Computed values

Within LAK on r2SCAN geometries, CdTe (space group F-43m) doped with 2.3×10²⁰ cm⁻³ N occupying 1.56% of the Te sublattice (ordered neutral dopants, r2SCAN+rVV10 lattice parameters of the pristine host, spin-orbit coupling neglected) (remark: the same calculation in HSE06 missed its lab check) is found to have a computed bandgap shift upon doping, measured between the host-like band edges of -0.136 eV. Si3Ge (P-4m2) with Sb on 1.04% of the Si sites (3.8×10²⁰ cm⁻³) (ordered alloy, periodic array of neutral dopants, site beside 2 Si and 2 Ge, at the undoped r2SCAN lattice, site symmetry mm2, no spin-orbit coupling) was studied in r2SCAN (remark: the same calculation in HSE06 missed its lab check; another form is close in energy, and other methods may prefer it), where its computed bandgap shift upon doping, measured between the host-like band edges equals -0.015 eV. Within LAK on r2SCAN+rVV10 geometries, 2H-stacked WSe₂ (P63/mmc) in which ruthenium substitutes for 4.17% of the tungsten atoms (impurity density 6.7×10²⁰ cm⁻³) (bulk, supercell with neutral dopants, fixed undoped r2SCAN+rVV10 lattice, Wyckoff site symmetry mm2, spin-orbit coupling omitted) (remark: not checked against measurements; another form is close in energy, and other methods may prefer it; other states lie between the host-like edges) is found to have a computed bandgap shift upon doping, measured between the host-like band edges of 0.047 eV. 3C-SiC:Pb (F-43m, [Pb] = 3.0×10²¹ cm⁻³, 6.25% of Si sites) (periodically doped with neutral impurities, r2SCAN cell parameters from before doping, excluding SOC) was studied in r2SCAN (remark: the same calculation in HSE06 missed its lab check), where its computed bandgap shift upon doping, measured between the host-like band edges equals 0.077 eV.